First-principles data

formula	method	binding energy [meV/Å²]	spacing [Å]	interface dipole [eV]
PdSe2 on MoSSe	r²SCAN+rVV10	16.1	3.37	0.0322
indium monoselenide/In2Se3-oct bilayer	r²SCAN+rVV10	12.1	3.49	-0.129